Simulation summary

PBE0-D3(BJ)/SMD//B3LYP-D4 with no outer waters run on reaction of [Pt(H2O)4]²⁺ with C2H3O2⁻ in water to give [Pt(C2H3O2)(H2O)3]⁺ and H2O, ligand, in any protonation state: acetate (remark: the same calculation in ωB97M-V/SMD missed its lab check; the method's mean absolute error on like measurements is 8.8 log units) finished: log₁₀ K_bind (25 °C) = 16.8
r2SCAN-D4/SMD//B3LYP-D4 with no outer waters run on aqueous equilibrium [Sr(H2O)9]²⁺ + C2H4O7P2⁴⁻ ⇌ [Sr(C2H4O7P2)(H2O)5]²⁻ + 4 H2O, ligand, in any protonation state: 1-hydroxyethane-1,1-diphosphonate (remark: the same calculation in ωB97M-V/SMD missed its lab check; the method's mean absolute error on like measurements is 8.8 log units) finished: log₁₀ K_bind (25 °C) = 18.7
LC-ωPBE-D3(BJ)/SMD//B3LYP-D4 with no outer waters run on the aqueous equilibrium [Zn(H2O)6]²⁺ + C2H2N3⁻ ⇌ [Zn(C2H2N3)(H2O)5]⁺ + H2O, ligand, in any protonation state: 1,2,3-triazole (remark: the same calculation in ωB97M-V/SMD missed its lab check; the method's mean absolute error on like measurements is 8.8 log units) finished: log₁₀ K_bind (25 °C) = 9.9
ωB97M-V/SMD//B3LYP-D4 with 12 explicit outer waters run on [Ga(NH3)(H2O)5]^3+ + NH3 <=> [Ga(NH3)2(H2O)4]^3+ + H2O (aqueous) (remark: this method missed its lab check; the method's mean absolute error on like measurements is 1.8 log units) finished: log₁₀ K_bind (25 °C) = 4.4, ΔG°_rxn(25 °C) = -25.3 kJ mol⁻¹
ωB97M-V/C-PCM//B3LYP-D4 with no outer waters run on [In(H2O)6]^3+ + C2H4N4 <=> [In(C2H4N4)(H2O)5]^3+ + H2O (aqueous), ligand, in any protonation state: 3-amino-1,2,4-triazole (remark: the same calculation in ωB97M-V/SMD missed its lab check) finished: log₁₀ K_bind (25 °C) = 9.3
ωB97M-V/SMD//B3LYP-D4 with no outer waters run on reaction of [Cu(H2O)6]²⁺ with NO2⁻ in water to give [Cu(NO2)(H2O)5]⁺ and H2O, ligand, in any protonation state: nitrite (remark: this method missed its lab check; the method's mean absolute error on like measurements is 8.1 log units) finished: log₁₀ K_bind (25 °C) = 5.6, ΔG°_rxn(25 °C) = -32.2 kJ mol⁻¹
PBE0-D3(BJ)/SMD//B3LYP-D4 with 12 explicit outer waters run on [Al(C2O4)(H2O)4]^+ + C2O4^2- = [Al(C2O4)2(H2O)2]^- + 2 H2O (aqueous), ligand, in any protonation state: oxalate (remark: the same calculation in ωB97M-V/SMD missed its lab check; the method's mean absolute error on like measurements is 2.2 log units) finished: log₁₀ K_bind (25 °C) = 4.6
DLPNO-CCSD(T)/CBS//B3LYP-D4 plus ωB97M-V/SMD solvation with no outer waters run on the aqueous equilibrium [Al(C3H2O4)(H2O)4]⁺ + C3H2O4²⁻ ⇌ [Al(C3H2O4)2(H2O)2]⁻ + 2 H2O, ligand, in any protonation state: malonate (remark: the same calculation in ωB97M-V/SMD missed its lab check; the method's mean absolute error on like measurements is 9.5 log units) finished: log₁₀ K_bind (25 °C) = 20.1
r2SCAN-D4/SMD//B3LYP-D4 with 12 explicit outer waters run on aqueous-phase reaction [Cu(H2O)6]²⁺ + NH3 → [Cu(NH3)(H2O)4]²⁺ + 2 H2O (remark: the same calculation in ωB97M-V/SMD missed its lab check; the method's mean absolute error on like measurements is 1.9 log units) finished: log₁₀ K_bind (25 °C) = 7.3
r2SCAN-D4/SMD//B3LYP-D4 with no outer waters run on reaction of [Zn(H2O)6]²⁺ with H2PO2⁻ in water to give [Zn(H2PO2)(H2O)5]⁺ and H2O, ligand, in any protonation state: hypophosphite (remark: the same calculation in ωB97M-V/SMD missed its lab check; the method's mean absolute error on like measurements is 8.8 log units) finished: log₁₀ K_bind (25 °C) = 6.6
PBE0-D3(BJ)/SMD//B3LYP-D4 with 12 explicit outer waters run on reaction [Ru(H2O)6]³⁺ + C2H4NO2⁻ ⇌ [Ru(C2H4NO2)(H2O)4]²⁺ + 2 H2O in aqueous solution, ligand, in any protonation state: glycinate (remark: the same calculation in ωB97M-V/SMD missed its lab check; the method's mean absolute error on like measurements is 2.2 log units) finished: log₁₀ K_bind (25 °C) = 14.0
ωB97M-V/C-PCM//B3LYP-D4 with no outer waters run on formation of [Zn(C3H4N2)2(H2O)4]²⁺ from [Zn(C3H4N2)(H2O)5]²⁺ and C3H4N2 in aqueous solution with release of H2O, ligand, in any protonation state: pyrazole (remark: the same calculation in ωB97M-V/SMD missed its lab check) finished: log₁₀ K_bind (25 °C) = 2.4
LC-ωPBE-D3(BJ)/SMD//B3LYP-D4 with no outer waters run on the aqueous equilibrium [Bi(NH3)5(H2O)2]³⁺ + NH3 ⇌ [Bi(NH3)6(H2O)]³⁺ + H2O (remark: the same calculation in ωB97M-V/SMD missed its lab check; the method's mean absolute error on like measurements is 8.8 log units) finished: log₁₀ K_bind (25 °C) = 1.5
ωB97M-V/SMD//B3LYP-D4 with 12 explicit outer waters plus a DLPNO-CCSD(T) correction found without them run on the aqueous equilibrium [In(H2O)6]³⁺ + C3H6NO2⁻ ⇌ [In(C3H6NO2)(H2O)4]²⁺ + 2 H2O, ligand, in any protonation state: L-alaninate (remark: the same calculation in ωB97M-V/SMD missed its lab check; the method's mean absolute error on like measurements is 2.3 log units) finished: log₁₀ K_bind (25 °C) = 10.0
r2SCAN-D4/SMD//B3LYP-D4 with 12 explicit outer waters run on the aqueous equilibrium [Ga(H2O)6]³⁺ + CH3O3S⁻ ⇌ [Ga(CH3O3S)(H2O)5]²⁺ + H2O, ligand, in any protonation state: methanesulfonate (remark: the same calculation in ωB97M-V/SMD missed its lab check; the method's mean absolute error on like measurements is 1.9 log units) finished: log₁₀ K_bind (25 °C) = 0.9
DLPNO-CCSD(T)/CBS//B3LYP-D4 plus ωB97M-V/SMD solvation with no outer waters run on aqueous-phase conversion of [Bi(H2O)8]³⁺ to [Bi(C2O4)(H2O)6]⁺ by uptake of C2O4²⁻ and loss of 2 H2O, ligand, in any protonation state: oxalate (remark: the same calculation in ωB97M-V/SMD missed its lab check; the method's mean absolute error on like measurements is 9.5 log units) finished: log₁₀ K_bind (25 °C) = 24.2